A gallium antisite on the arsenic site complexed with tellurium on the arsenic site in ZB GaAs (charge -1, atom: As with 4 Ga at 2.43 to 2.48 Å, 4.0 Å from the defect) was studied in r²SCAN, where its ground-state Bader charge of As equals -0.67 e and its defect-induced change in the Bader charge on arsenic equals 0.00 e.